crystal, system, functional, ¹⁴N principal hyperfine coupling constant (smallest in magnitude) [MHz], principal component of A(¹⁴N) with the second-largest magnitude [MHz], ¹⁴N hyperfine A-tensor eigenvalue with the largest absolute value [MHz], core contribution to A_iso(¹⁴N) [MHz]
2H-AlN, "(Sc_Al + Zr_Al) complex, charge -1, spin 1, about Cs symmetry, nucleus: N with 3 Al at 1.87 to 1.89 Å, 1 Sc at 2.13 Å and 1 Zr at 2.71 Å, 2.71 Å from the atom with the most spin", DFT-HSE06, 0.17, -1.36, -2.13, -0.16
hexagonal BN, "(Al_B + N_B) complex, at the measured lattice, charge +1, spin 1/2, about C1 symmetry, nucleus: N with 1 N at 1.40 Å and 2 B at 1.47 to 1.52 Å, 1.4 Å from the atom with the most spin", DFT-HSE06, -4.80, -5.25, 11.6, -4.45